First-principles data

[MACE-MPA-0 (machine-learned potential)] Ge2SbAsTe5 in No. 156, neutral Te monovacancy (next to 3 Ge and 3 Sb), pure-element reservoirs, 36-atom supercell (remark: doubtful: it includes the strain energy of another functional's geometry): formation enthalpy = 1.38 eV
[r2SCANh] Pb3STe2 in No. 139: calculated lowest direct band-gap energy E_dir = 0.693 eV